Simulation summary

We ran r2SCAN on Y6C2Te3S (C2/m, #12) and found that its plasma frequency is 3.08 eV, its rms Fermi velocity is 5.00 ×10⁵ m/s, its resistivity times mean free path is 26.7 ×10⁻¹⁶ Ω m², its lowest plasma frequency is 1.72 eV, its highest plasma frequency is 3.60 eV and its resistivity times mean free path along best axis is 20.1 ×10⁻¹⁶ Ω m².
When tetradymite Bi2Te2S is calculated with r2SCAN+rVV10, the electrons per atom (filled shells, Bi 6s) is 2.0, the band centre from the valence band top (filled shells, Bi 6s) is -10.61 eV, the electrons per atom (filled shells, Bi 6p) is 2.5, the electrons per atom (filled shells, Te 5s) is 1.9, the band centre from the valence band top (filled shells, Te 5s) is -10.65 eV and the electrons per atom (filled shells, Te 5p) is 4.3.